Computed values

DFT-PBEsol predicts that Fe3 Pd1 Sb4 (P6₃/mmc) has a volume per atom of 18 Å³/atom. r²SCAN+U+rVV10 predicts that CaMnGeO4 (Pnma) has a bulk modulus of 108 GPa. r²SCAN+U gives Ni2MnGeO6 (Pna21) a maximum on-site magnetic moment of 2.50 μ_B, a μ0M of 0.00 T and an energy advantage of parallel spin alignment over the best alternative arrangement of -16 meV per magnetic atom. DFT-r2SCAN gives chalcopyrite CdGeP₂ a G-modulus of 39 GPa and an E of 99 GPa.